Simulation summary

r2SCAN+rVV10 predicts that a Mg2C3(010) slab in C2/m, no. 12 (7.0 Å slab) has an electron affinity of 2.33 eV.
DFT-LDA predicts that a thin (100)-oriented layer of HgTlCl (around 9 Å in thickness, indices relative to the ordered structure's axes, outermost Cl exchanged for Br) has an electron affinity of 4.30 eV.
HSE12 gives a thin (001)-oriented layer of AgBS2 (around 9 Å in thickness, indices relative to the ordered structure's axes, outermost S exchanged for Te) an electron affinity of 3.74 eV.
r2SCAN+rVV10 gives a MgCdS2(110) slab in Pmc21, no. 26 (14.1 Å slab) an electron affinity of 3.78 eV.